Task: estimate the PBEsol, on the structure from r²SCAN+rVV10 result for rhombohedral Ba2ISb (space group R-3m).
Answer: optical dielectric constant ε_∞ (PBEsol) 6.94

Q: What does r2SCAN give for rhombohedral NaO2Tl (space group R-3m)?
A: The net magnetic moment μ is 0.00 μB/atom.

Q: What does r2SCAN give for L10 PtZn?
A: The E_f is -0.63 eV atom⁻¹.

Task: estimate the r²SCAN, harmonic result for cubic ErH3Ni (space group Pm-3m).
Answer: upper-to-lower edge frequency ratio of the lowest phonon band gap (r2SCAN, 1 if no gap) 2.55, maximum phonon frequency (r2SCAN) 1401 cm-1, lowest Γ-point optical phonon frequency (r2SCAN, negative if imaginary) 96 cm-1 and r2SCAN H phonon band center 882 cm-1